When PuNaFr2I6 [Fm-3m, no. 225] is calculated with r2SCAN+rVV10, the nearest-neighbour Pu–I distance is 3.06 angstrom, the nearest-neighbour Na–I distance is 3.07 angstrom and the nearest-neighbour Fr–I distance is 4.33 angstrom.
When Ga4AgSe7 [Pmn2_1, no. 31] is calculated with r2SCAN+rVV10, the nearest-neighbour Ga–Se distance is 2.38 angstrom and the nearest-neighbour Ag–Se distance is 2.56 angstrom.
We ran r²SCAN on Ga2Zn6Cu [Immm, no. 71] and found that its nearest-neighbour Cu–Zn distance is 2.43 angstrom and its nearest-neighbour Zn–Ga distance is 2.56 angstrom.
We ran r2SCAN+rVV10 on RbHgInI2 [C2/m] and found that its nearest-neighbour Hg–In distance is 3.07 angstrom, its nearest-neighbour In–I distance is 3.08 angstrom and its nearest-neighbour Rb–I distance is 3.60 angstrom.